compound	space group	case	theory	remark	result
VSi<sub>2</sub> (vanadium disilicide)	P6<sub>2</sub>22, No. 180	randomly distributed O interstitials, defect-to-lattice-site ratio 12.2:100, initial spin moments aligned parallel	r2SCAN on PBEsol geometries	the interstitials may not be on their most stable site; this functional tends to overestimate metals' moments	density of states at the Fermi level 0.36 states/(eV atom)
SiC (silicon carbide)	P6<sub>3</sub>mc, No. 186	Sn_Si at an a-type edge threading dislocation, polytype 4H, 1/3⟨11-20⟩(1-100) slip system, ξ = [0001], minimum-energy core among those found, linear defect density of 1 per 10.1 Å	r2SCAN	-	distance from Sn to its nearest atom (in the bulk, charge 0) 2.09 Å; Löwdin charge of Sn (in the bulk, charge 0) 1.09 e; relaxation volume (in the bulk, charge 0) 9.6 Å³
diamond cubic silicon	-	platinum on a lattice site paired with tellurium on a lattice site, total magnetic moment 1 μB for q = +1 and 0 μB for q = 0	DD-r2SCAN	the spin is unsure; such values missed their lab check	relaxation energy (charge +1, from the geometry of charge 0) 0.17 eV; Huang Rhys factor (charge +1, from the geometry of charge 0) 12; effective phonon energy (charge +1, along the +1/0 configuration coordinate) 14 meV; relaxation energy (charge 0, from the geometry of charge +1) 0.15 eV; Huang Rhys factor (charge 0, from the geometry of charge +1) 12; effective phonon energy (charge 0, along the +1/0 configuration coordinate) 13 meV
anatase TiO2 with 1 Y for Ti and 1 P for Ti in 16 formula units	-	lowest arrangement found, stress-free, space group Pm, the ideal anatase cell's axes a ≤ b	r2SCAN+rVV10	not checked against measurements	lattice constant a 3.707 Å; lattice constant b 3.860 Å; lattice constant c 9.778 Å; volume per formula unit 34.98 Å³; largest deviation of a cell angle from 90° 0.2 degrees
bare, unpassivated (100) TiN	-	surface Ti atom (bonded to 5 N, and to Br of the adsorbate; level with the adsorbate-free surface's top heavy atom; one of 4 alike) beside intact adsorbed SiBr4, surface coverage 0.86 nm⁻²	RPBE ΔSCF on r2SCAN+rVV10 geometries	its lab check passed, but had no case like this; partly dissociated, with a bond stretched by over 18%; its calibration, in a metal, may not carry over; at best metastable, as a reacted form is lower	core-level Ti 2p3/2 binding energy (from the Fermi level, calibrated to one measured line) 454.91 eV
monoclinic (P21/c) HfO2 with La on 3.12% of the cation sites and H on 1.56% of the anion sites	-	stress-free, one quasi-random Hf31LaO63H cell	r2SCAN+rVV10	not checked against measurements	shortest edge of the pseudocubic cell 5.109 Å; middle edge of the pseudocubic cell 5.197 Å; longest edge of the pseudocubic cell 5.268 Å
Si on C's site near the interface of nitrided SiO2 on the polar faces of 4H-SiC	-	6.4 Å into the 4H-SiC from interface 1, the Si face, (0001), of 4H-SiC against nitrided SiO2, at a site bonded to 4 Si	HSE06	one site in one model; shallow levels aren't counted	stable charge with the Fermi level at the VBM of 4H-SiC 1 e; stable charge with the Fermi level at the CBM of 4H-SiC 0.00 e
bare Ru(0001)	-	ordered monolayer of C6H6O (R-OH → RO* + ½ H2, R = phenyl), 4.54 molecules per nm², 2 per cell	rev-vdW-DF2	this kind of calculation missed its lab check; such changes were mostly too negative	change in work function on coating -1.35 eV
Si dangling-bond site (neighbours: two O, one Ge) near the SiO<sub>2</sub>-on-Ge(001) interface	-	1.1 Å into the amorphous SiO2 from interface 2, total charge 0, reaction: Si• + NH3 → Si-NH2 + H	HISS	one path at one site in one model; the bonds that change differ from those named; the released atom ends up bonded, not free; an end point may not be fully relaxed; the path dips below its end; the products have a lower arrangement; not checked against measurements	energy of the final state relative to the neutral dangling bond alone and NH3 in the gas -0.04 eV
TiB<sub>2</sub> (titanium diboride)	P6/mmm, No. 191	rhodium replacing boron	PBEsol on r2SCAN geometries	not checked against measurements; may not be converged with the cell's size	solution energy (against bulk Rh and bulk B) 6.00 eV
the aqueous cleavage of the Si-Ge bond of Si(GeH3)(OH)2-GeH3 (a cluster model of SiGe) by water	-	no further explicit waters, etchant at 1 mol/L, direct path with no adduct	r2SCAN-D4/SMD//B3LYP-D4	this method missed its lab check; ωB97M-V's barriers for Ge and SiGe are far above those from measured etch rates	Gibbs energy barrier at 25 °C (largest rise from the reactants or any minimum reached first) 123.1 kJ/mol; log10 of the Eyring rate per bond in s⁻¹ (25 °C, in pure water) -8.8
4H-SiC (P63mc) with V on 2.78% of the Si sites (1.3×10²¹ cm⁻³)	-	periodic array of neutral dopants, site beside 4 C (quasi-cubic), at the undoped r2SCAN lattice, site symmetry m, no spin-orbit coupling	r2SCAN	not checked against measurements; another form is close in energy, and other methods may prefer it; other states lie between the host-like edges	calculated change in the band gap on doping (between the host-like band edges) 0.054 eV
the reaction Rh(EtCp)(cod)* → Rh(cod)* + (EtCp)* on Rh(211)	-	cod: 1,5-cyclooctadiene	harmonic transition-state theory on r2SCAN+rVV10//rev-vdW-DF2	the same calculation in rev-vdW-DF2 missed its lab check on barriers; an adsorbate's ring lies on the surface, and has nearly left its metal; the barrier may be far too high, as the path may not begin at the reactant's lowest pose; the slab's lower magnetic state isn't used	log10 of the forward rate constant in s⁻¹ (200 °C) 8.2; log10 of the forward rate constant in s⁻¹ (300 °C) 9.1; log10 of the forward rate constant in s⁻¹ (400 °C) 9.7
the reaction Co(tmeda)Cl2* → Co(CH3N(CH2)CH2CH2N(CH3)CH3)Cl2* + H* on Co/Si-terminated CoSi(100) precovered with 6.4 Cl per nm²	-	1.56 nm² cell, tmeda: tetramethylethylenediamine	optB88-vdW//rev-vdW-DF2	the same calculation in rev-vdW-DF2 missed its lab check on clean surfaces' barriers; the barrier may be too low, as DFT didn't follow the whole path; any barrier to entering the layer is left out	energy of the transition state relative to the gas-phase reactant -0.03 eV
hydroxylated hexagonal La<sub>2</sub>O<sub>3</sub>(0001) surface at a coverage of 10.0 OH nm⁻²	-	surface O atom (bonded to 3 La, and to Al of the adsorbate; 0.7 Å below the adsorbate-free surface's top heavy atom) beside the adsorbed product of the step O-H* + AlMe2(OiPr) → O-AlMe(OiPr)* + CH4, surface coverage 0.83 nm⁻²	r2SCAN on r2SCAN+rVV10 geometries	one of several forms of this termination; the surface is metastable, as it has a lower form; the product may have lower forms; a little less sure, as it converged slowly	Bader charge of O (with the core hole, counting its charge) -0.90 e
perovskite KTaO3 with 6 Nb for Ta in 8 formula units	-	one quasi-random cell, stress-free, space group Cm, pseudocubic axes a ≤ b ≤ c	PBEsol on r2SCAN+rVV10 geometries	not checked against measurements; one mode may be slightly unstable	mean Born effective charge of K along a 1.16 e; mean Born effective charge of K along b 1.16 e; mean Born effective charge of K along c 1.16 e; mean Born effective charge of Nb along a 8.21 e; mean Born effective charge of Nb along b 8.21 e; mean Born effective charge of Nb along c 8.01 e
the gas-phase protolysis Rh(NH2)Cl2 + NH3 → Rh(NH2)2Cl + HCl	-	-	ωB97X-D3(BJ)	-	reaction entropy at 298 K and 1 bar -23.1 J/(mol K); zero-point contribution to the reaction enthalpy -4.4 kJ/mol
tetragonal germanium dioxide	-	manganese replacing germanium, total magnetic moment 3 μB for q = 0 and 4 μB for q = -1	HSE06	a lower electronic state was found; such values missed their lab check	emission width at 0 K (hole capture at charge -1) 0.65 eV
H<sub>2</sub>_ad → 2 H_ad on Ir(211) with a preadsorbed H layer of 9.1 atoms nm⁻²	-	cell cross-section 1.09 nm^2	harmonic transition-state theory on rev-vdW-DF2	this method missed its lab check on clean surfaces' barriers; a stray imaginary mode, so a lower structure may lie near; the saddle is mainly another motion than the bond's breaking	log10 of the forward rate constant in s⁻¹ (200 °C) 9.7; log10 of the forward rate constant in s⁻¹ (300 °C) 9.9; log10 of the forward rate constant in s⁻¹ (400 °C) 10.0; log10 of the backward rate constant in s⁻¹ (300 °C, per site at unit coverages) 6.5; log10 of the reaction probability per collision from the gas (300 °C, if the layer doesn't block it) -1.1
indium zinc oxide (amorphous, 1 In per 1 Zn)	-	O atom (bonded to 3 In and 1 Zn; 2.98 Å from the defect) at interstitial H (charge -1; as H on metal; nearest metals Zn at 1.6 Å, In at 2.0 Å, In at 2.7 Å, Zn at 2.7 Å and Zn at 2.8 Å)	r2SCAN	such values missed their lab check; a learned potential made the glass; usually not the lowest form at this charge; includes a lasting rearrangement of the glass	quadrupole coupling C_Q of ¹⁷O -2.23 MHz; field-gradient asymmetry η 0.67
gaseous GeH2(NMe2)	-	name: (dimethylamido)dihydridogermanium	G0W0@ωB97X-D3(BJ)//ωB97X-D3(BJ)	not checked against measurements	binding energy of occupied level 7 (counted from the highest, with levels of like energy grouped) 13.4 eV; binding energy of occupied level 8 (counted from the highest, with levels of like energy grouped) 14.1 eV; binding energy of occupied level 9 (counted from the highest, with levels of like energy grouped) 15.3 eV; binding energy of occupied level 10 (counted from the highest, with levels of like energy grouped) 15.5 eV; binding energy of occupied level 11 (counted from the highest, with levels of like energy grouped) 15.7 eV; binding energy of occupied level 12 (counted from the highest, with levels of like energy grouped) 17.5 eV
RuAl	Pm-3m	Bi migration by the vacancy mechanism, on Ru's site, paired with a vacancy of Ru, rich limits set by the pure elements or spontaneous vacancies, ignoring other compounds	RPBE on r2SCAN geometries	the same calculation in r2SCAN missed its lab check; may not be converged with the cell's size; an upper bound; diffusion in real samples may be far faster	activation energy of diffusion with equilibrium vacancies (Ru-rich) 3.61 eV; activation energy of diffusion with equilibrium vacancies (Al-rich) 2.34 eV
[Mo(C<sub>6</sub>H<sub>6</sub>O<sub>7</sub>)(OH)<sub>2</sub>(H<sub>2</sub>O)](aq)	-	distorted octahedral, triplet, ligand bound by 1 alcohol OH and 2 carboxyl O, protonated at carboxyl O and coordinated alcohol O; ligand, in any protonation state: citrate	ωB97M-V/SMD//B3LYP-D4 with no outer waters	-	HOMO energy -8.802 eV; LUMO energy (may be a diffuse state) -0.017 eV; continuum solvation energy -242.5 kJ/mol; dipole moment 18.96 D
lone Mg adatom at a square-microfaceted A step on Cu(111)	-	-	transition-state theory on RPBE with r2SCAN+rVV10's prefactor	the same calculation in r2SCAN+rVV10 missed its lab check on barriers; only a scale, as the barrier is under 3 kT	rate per path of hopping on the terrace (25 °C) 8.2e+11 s⁻¹; rate per path of hopping on the terrace (100 °C) 9.8e+11 s⁻¹; rate per path of hopping on the terrace (250 °C) 1.2e+12 s⁻¹; rate per path of hopping on the terrace (400 °C) 1.3e+12 s⁻¹
the reaction SiH3Cl* → SiH3* + Cl* on Si-terminated MnP-type RhSi(011) (axes b < a < c) precovered with 12.6 Si per nm²	-	1.58 nm² cell	optB88-vdW//rev-vdW-DF2	the same calculation in rev-vdW-DF2 missed its lab check on clean surfaces' barriers; the search may have missed a lower arrangement of the layer	activation barrier from the adsorbed reactant 0.53 eV; energy of the transition state relative to the gas-phase reactant 0.11 eV
the reaction NiCp2(g) + HCHO(g) → Ni(s) + 2 CpH(g) + CO(g)	-	-	r2SCAN+rVV10//rev-vdW-DF2	this method missed its lab check, putting depositions too far uphill	electronic reaction energy -0.08 eV; reaction free energy with each gas at 1 bar (200 °C) -0.83 eV; reaction free energy with each gas at 1 bar (300 °C) -0.97 eV; reaction free energy with each gas at 1 bar (400 °C) -1.12 eV
indium gallium oxide (amorphous, 1 In per 5 Ga)	-	O atom (bonded to 1 In and 2 Ga; 2.40 Å from the defect) at an O vacancy holding one H (charge -1; as H on metal; the missing O was bonded to 1 In and 2 Ga; nearest metals Ga at 1.6 Å, In at 1.7 Å, Ga at 2.2 Å, Ga at 3.3 Å and In at 3.4 Å)	r2SCAN	such values missed their lab check; a learned potential made the glass; metals trap two of the electrons, and in HSE06 such forms are almost never as stable as charge +1; includes a lasting rearrangement of the glass	quadrupole coupling C_Q of ¹⁷O 5.96 MHz; field-gradient asymmetry η 0.74
Hdmap adsorbed on Al/Cu-terminated η2-CuAl(001) (axes b < c < a)	-	Hdmap: 1-dimethylamino-2-propanol	rev-vdW-DF2	this method missed its lab check	adsorption energy (negative if bound) -1.50 eV; formation energy (against CH4(g), H2O(g), NH3(g) and H2(g)) 3.01 eV
gallium zinc oxide (amorphous, 5 Ga per 1 Zn)	-	O atom (bonded to 3 Ga; 3.36 Å from the defect) at interstitial H (charge -1; as a hydroxyl; nearest metals Ga at 2.4 Å, Ga at 2.5 Å, Ga at 2.5 Å, Ga at 2.7 Å and Ga at 2.9 Å)	HSE06 on r2SCAN geometries	such values missed their lab check; a learned potential made the glass; metals trap two of the electrons; includes a lasting rearrangement of the glass	quadrupole coupling C_Q of ¹⁷O 5.51 MHz
atomic S on the stepped (321) facet of Mo	-	most favorable site, 1.8 S atoms nm⁻²	r2SCAN+rVV10 on rescaled rev-vdW-DF2 geometries	the same calculation in rev-vdW-DF2 missed its lab check on pure metals	adsorption energy (S taken from gaseous H2S minus H2, negative if exothermic) -3.06 eV
the aqueous oxidation of the Ge-Si bond of Ge(OH)2-Si on an edge of a ten-atom cage cut from silicon and capped with H, as on a (100) face, with Si elsewhere (a cluster model of SiGe) by HO2⁻	-	3 further explicit waters, etchant at 1 mol/L, multistep oxidation	PBE0-D3(BJ)/SMD//B3LYP-D4	this method missed its lab check; ωB97M-V's barriers for Ge and SiGe are far above those from measured etch rates	Gibbs energy barrier at 25 °C (largest rise from the reactants or any minimum reached first) 32.2 kJ/mol; log10 of the Eyring rate per bond in s⁻¹ (25 °C, 1 mol/L of etchant) 7.2
the reaction CH4* → CH3* + H* on Si-terminated Mo3Si(110) precovered with 7.4 CH3 per nm²	-	1.35 nm² cell	harmonic transition-state theory on r2SCAN+rVV10//rev-vdW-DF2	the same calculation in rev-vdW-DF2 missed its lab check on clean surfaces' barriers; the layer has a lower arrangement that the search missed; the barrier may be too high, as the path starts above the reactants' lowest state; the layer rearranges into a higher form than its reference, and a lower one may exist	log10 of the forward rate constant in s⁻¹ (200 °C) -2.3; log10 of the forward rate constant in s⁻¹ (300 °C) -0.3; log10 of the forward rate constant in s⁻¹ (400 °C) 1.2; log10 of the reaction probability per collision from the gas (300 °C, if the layer doesn't block it) -11.8